- Nd7Mn9O28(001) slab (space group Pm): DFT (r2SCAN) surface energy 1.22 J m⁻²
- HgZn2Te3(310) slab (space group Cmc21): DFT (r2SCAN) surface energy 0.22 J m⁻²
- FeB-type MnB (space group Pnma), (210) surface: DFT (r2SCAN) surface energy 2.48 J m⁻²
- GaSi2Se(11-20) slab (space group P3m1): r2SCAN+rVV10 surface energy 1.27 J m⁻²